Calculated properties

Formula; Space group; Functional; ⟨d⟩ from the Mg site to its 4 NNs [Å]
MgZnSn2O6; Cm; PBE; 2.001
MgZn₃Se₂Te₂; #6; r2SCAN; 2.699
Mg₄S₃Te; #8; PBEsol; 2.535
magnesium tin oxide MgSnO₂; #6; rev-vdW-DF2; 2.030